crystal; symmetry; case; lab value; functional; remark; result
Ga2AlBP4; Amm2; -1.5% uniaxial strain along [010]; -; DD-RSH-CAM; -; calculated energy gap 1.65 eV
tetragonal Ta2V2WMo; P4mm, No. 99; -; -; LDA; -; volume per atom 14.9 Å3/atom
tetragonal W2Pt3; I4/mmm, No. 139; in the unit cell of Cr2Pt3; -; PBEsol+SOC; -; near-Fermi-level density of states (DOS, window half-width ≈ 0.2 eV) 0.698 states/eV per atom
cubic KBaAs; F-43m, No. 216; -; -; PET-OMat-S+D3(BJ) (machine-learned potential); -; K0 24 GPa
monoclinic Sn2TiS6; C2/m, No. 12; -; -; rVV10; -; lowest ω_opt(Γ) (< 0 if imaginary) -131.6 cm⁻¹
trigonal RbKCd2P2; P-3m1, No. 164; -; -; r²SCAN; -; conduction-band effective mass 0.08 m_0
cubic CaZnGe; F-43m, No. 216; in the unit cell of CaZnSn; -; MS1; -; near-Fermi-level density of states (DOS, window half-width ≈ 0.2 eV) 0.105 states/eV per atom
CdAlAsSe; R3m; -3% biaxial strain in the (0001) plane; -; PBEsol on HSE06 bands+SOC; -; "mean mobility of electrons over crystal directions at 300 K 1110 cm²/(V s); average in-plane electron mobility at 300 K (strain plane) 971.9 cm²/(V s); 300 K electron mobility, perpendicular to the plane of strain 1385 cm²/(V s); hole mobility μh at 300 K (averaged over directions) 176.3 cm²/(V s); μp (∥ strained plane, avg., 300 K) 227.0 cm²/(V s); component of the hole mobility tensor normal to the strained plane at 300 K 74.98 cm²/(V s)"
wurtzite AlN; P63mc; -3.6% biaxial strain in the (10-10) plane, other dimensions held; unstrained AlN (wurtzite, P63mc): band gap = 6.02 eV (298 K); TPSSh; -; calculated energy gap 5.61 eV
HfZrO2; P321; -; -; optB88-vdW; -; calculated energy gap 0.00 eV
cubic PtZnAgSb; F-43m, No. 216; -; -; HISS+SOC; -; "near-Fermi-level density of states (DOS, window half-width ≈ 0.2 eV) 0.326 states/eV per atom; Fermi velocity averaged over the Fermi surface 6.486 10⁵ m/s"
rhombohedral Ga2SnGeSe2; R3m, No. 160; -; -; LDA; -; lowest ω_opt(Γ) (< 0 if imaginary) 44.24 cm⁻¹
tetragonal HfNi2Si2; I4/mmm, No. 139; -; -; r2SCAN+SOC; -; calculated energy gap 0.00 eV
chalcopyrite MgGeP2; -; +2.25% [100]/[001] shear strain; -; MACE-MPA-0 (machine-learned potential); -; "elastic strain energy 1.317 meV per atom; shear stress component 0.842 GPa"
rhombohedral Pb7Se6Te; R3m, No. 160; -; -; rev-vdW-DF2; doubtful: it includes the strain energy of another functional's geometry; ΔEf -0.31 eV per atom
rhombohedral LiAlO2; R-3m, No. 166; -; -; WC; -; calculated energy gap 3.99 eV